First-principles data

Crystal & Space group & Functional & Remark & Electron effective mass [m_e] \\
\hline
GeSeSO$_8$ & Cm & DFT (LDA) & - & 0.72 \\
SrPbSO$_6$ & P312 & r2SCAN+rVV10 & - & 0.45 \\
InAl$_6$P$_4$Sb$_3$ & Cm & DFT-PBEsol & doubtful: the gap is so narrow that the bands may be inverted & 0.34 \\
YIn$_2$Cu$_3$O$_6$ & C2/m & DFT-PBEsol & - & 0.62 \\
Na$_2$AgRhCl$_6$ & R3 & mBEEF & doubtful & 4.96 \\
MgGa$_2$S$_3$Te & P1 & PBEsol+D3(BJ) & - & 0.23 \\
RbAcSeTe & R3m & DFT (r2SCAN) & - & 0.54 \\
Mg$_3$Zn$_2$Se$_5$ & I$\bar{4}$m2 & DFT-PBEsol & - & 0.15 \\
Ca$_3$Al$_2$Se$_6$ & R3 & BLYP & - & 0.32 \\
YCd$_2$SbO$_6$ & R3 & mBJ & - & 0.39 \\
Ba2ZrPbO6 & I4/m & DFT-PBEsol & - & 0.37 \\
K$_2$HgPbO$_4$ & P2/m & HISS+SOC & - & 0.36 \\